compound & symmetry & method & energy of formation [eV per atom] & observed \\
\hline
lithium perrhenate & P1, triclinic & DFT (r2SCAN) & -1.98 & LiReO4 (phase not stated): formation enthalpy -1060.4 kJ/mol, or -1.8317 eV/atom (298.15 K) \\